Simulation summary

1. Ga2InAu (P2_1/m): DFT-r2SCAN unsigned quadrupole coupling constant (QCC) of Ga 24.9 MHz, highest nuclear quadrupole resonance frequency of gallium 12.8 MHz
2. tavorite LiFe(SO4)F (P-1): r²SCAN+U unsigned quadrupole coupling constant (QCC) of S 1.98 MHz, highest nuclear quadrupole resonance frequency of sulfur 0.994 MHz, Vzz at the F nucleus 6.27 ×10²¹ V/m², asymmetry parameter η of the F EFG tensor 0.95
3. La4GeSbS2 (P2/m): r²SCAN+rVV10 unsigned quadrupole coupling constant (QCC) of Sb 31.3 MHz, highest nuclear quadrupole resonance frequency of antimony 8.57 MHz
4. Sc3RhPtGa3Ge (P-6): DFT-r2SCAN unsigned quadrupole coupling constant (QCC) of Ge 44.0 MHz, highest nuclear quadrupole resonance frequency of germanium 7.34 MHz
5. ZnCoSc (Pnma): DFT-r2SCAN unsigned quadrupole coupling constant (QCC) of Co 41.9 MHz, highest nuclear quadrupole resonance frequency of cobalt 8.92 MHz, Vzz at the Zn nucleus -4.31 ×10²¹ V/m², asymmetry parameter η of the Zn EFG tensor 0.07, unsigned quadrupole coupling constant (QCC) of Zn 12.7 MHz, highest nuclear quadrupole resonance frequency of zinc 3.81 MHz
6. CaZr2TeO8 (Cmmm): DFT-r2SCAN unsigned quadrupole coupling constant (QCC) of Zr 29.8 MHz, highest nuclear quadrupole resonance frequency of zirconium 8.86 MHz, Vzz at the Te nucleus 5.22 ×10²¹ V/m², asymmetry parameter η of the Te EFG tensor 0.38
7. CoMnP2 (Pmc2_1): DFT-r2SCAN unsigned quadrupole coupling constant (QCC) of Co 16.8 MHz, highest nuclear quadrupole resonance frequency of cobalt 3.52 MHz
8. ZnRuNiGe (Pmmm): DFT-r2SCAN unsigned quadrupole coupling constant (QCC) of Ru 58.1 MHz, highest nuclear quadrupole resonance frequency of ruthenium 16.7 MHz, Vzz at the Zn nucleus 4.08 ×10²¹ V/m², asymmetry parameter η of the Zn EFG tensor 0.70, unsigned quadrupole coupling constant (QCC) of Zn 12.0 MHz, highest nuclear quadrupole resonance frequency of zinc 3.34 MHz